First-principles data

We ran PBEsol (partly with r2SCAN force constants) + T-matrix on Ta$_{\mathrm{C}}$ in 3C-silicon carbide (relaxed off-site Ta, interstitial–vacancy-like configuration, defect charge +3) (remark: not checked against measurements; the defect's scattering is probably a little low; a weak resonance can come from the cell's size) and found that its resonance frequency for phonon scattering is 3.2 THz.
We ran HSE06 (partly with r2SCAN force constants) + T-matrix on Sn$_{\mathrm{Al}}$ in zinc-blende aluminium phosphide (F-43m) (charge state +1) (remark: not checked against measurements; the defect's scattering is probably a little low; a weak resonance can come from the cell's size) and found that its resonance frequency for phonon scattering is 2.6 THz.
We ran PBEsol (partly with r2SCAN force constants) + T-matrix on Sb$_{\mathrm{B}}$ in cubic boron arsenide (q = +1, spin S = 1/2) (remark: not checked against measurements; leaves out scattering by the defect's spin or reorientation; from a small supercell, whose images affect the defect strongly) and found that its resonance frequency for phonon scattering is 1.8 THz.
When W$_{\mathrm{Si}}$ in diamond cubic silicon (neutral charge state, spin magnetic moment 2 μ$_{B}$) is calculated with PBEsol (partly with r2SCAN force constants) + T-matrix (remark: not checked against measurements; leaves out scattering by the defect's spin or reorientation; from a small supercell, whose images affect the defect strongly), the resonance frequency for phonon scattering is 1.8 THz.